Computed values

Calculations on the reaction Ru(tmm)(CO)3 → Ru(tmm)(CO)2* + CO* (Ru(tmm)(CO)3 = tricarbonyl(trimethylenemethane)ruthenium) at a full inhibitor layer of aniline (bound by aniline → C6H6N* + ½ H2; 3.9 per nm²) on clean Cu(100) surface (1.01 nm² surface unit cell) with optB88-vdW//r²SCAN+rVV10 (remark: not checked against measurements; a surface atom is drawn up, over an unknown barrier; from a constrained structure, not a true saddle) yield a transition-state energy referenced to the reactants at infinite separation of 1.61 eV, an energy barrier with respect to the adsorbed state of 2.39 eV and an ETS(inhibited) − ETS(uninhibited), each at its best site of 2.08 eV.

With r²SCAN+rVV10, we obtain for the reaction [C5H14NSi]* + ZrCp(NMe2)3 → NMe2* + [C5H14NSi]Zr(C5H5)(NMe2)2* (ZrCp(NMe2)3 = (cyclopentadienyl)tris(dimethylamido)zirconium) at a full inhibitor layer of (dimethylamino)trimethylsilane (bound by SiMe3(NMe2) → SiC5H14N* + ½ H2; 2.0 per nm²) on clean W(110) surface (1.48 nm² surface unit cell) (remark: not checked against measurements; from a constrained structure, not a true saddle) a transition-state energy referenced to the reactants at infinite separation of 2.35 eV and an energy barrier with respect to the adsorbed state of 3.12 eV.

With r²SCAN+rVV10, we obtain for the reaction Ru(EtCp)(NC4H4) → C11H12NRu* + H* (by C-H scission, on the surface's metal atoms; Ru(EtCp)(NC4H4) = (ethylcyclopentadienyl)(pyrrolyl)ruthenium) at a full inhibitor layer of acetic acid (bound by AcOH → C2H3O2* + ½ H2; 5.6 per nm²) on clean TiN (100) facet (1.78 nm² surface unit cell) (remark: not checked against measurements; from a constrained structure, not a true saddle; its electronic state is in doubt) a transition-state energy referenced to the reactants at infinite separation of 3.80 eV, an energy barrier with respect to the adsorbed state of 4.40 eV and an ETS(inhibited) − ETS(uninhibited), each at its best site of 4.32 eV.

Calculations on the reaction O-H* + GaCl3 → O-GaCl2* + HCl at a full inhibitor layer of (dimethylamino)trimethylsilane (bound by SiMe3(NMe2) + H* → SiC3H9* + C2H7N; 2.5 per nm²) on a-HfO₂ slab with 6.7 surface OH per nm² (1.19 nm² surface unit cell) with optB88-vdW//r²SCAN+rVV10 (remark: not checked against measurements; from a constrained structure, not a true saddle; one patch of a glass that a learned potential made; the top may be a constrained point on the way into the layer) yield a transition-state energy referenced to the reactants at infinite separation of -0.46 eV and an ETS(inhibited) − ETS(uninhibited), each at its best site of 0.63 eV.

With optB88-vdW//r²SCAN+rVV10, we obtain for the reaction [C6H6O3P]* + Ru(tmm)(CO)3 → [C6H6O3P]Ru(tmm)(CO)2* + CO (Ru(tmm)(CO)3 = tricarbonyl(trimethylenemethane)ruthenium) at a full inhibitor layer of phenylphosphonic acid (bound by PhPO3H2 + OH* → PC6H6O3* + H2O; 3.4 per nm²), less one molecule per cell, on amorphous SiO2 with 4.1 OH per nm² (1.45 nm² cell) (remark: not checked against measurements; an unconfirmed saddle; one patch of a glass that a learned potential made; the slab has a lower form) a transition-state energy referenced to the reactants at infinite separation of 0.60 eV and an energy barrier with respect to the adsorbed state of 1.64 eV.

With optB88-vdW//r²SCAN+rVV10, we obtain for the reaction [C6H5S]* + HfCp(NMe2)3 → NMe2* + [C6H5S]Hf(C5H5)(NMe2)2* (HfCp(NMe2)3 = (cyclopentadienyl)tris(dimethylamido)hafnium) at a full inhibitor layer of benzenethiol (bound by PhSH → C6H5S* + ½ H2; 1.9 per nm²) on clean Ru(0001) surface (1.57 nm² surface unit cell) (remark: not checked against measurements; an unconfirmed saddle) a transition-state energy referenced to the reactants at infinite separation of 1.21 eV and an energy barrier with respect to the adsorbed state of 2.23 eV.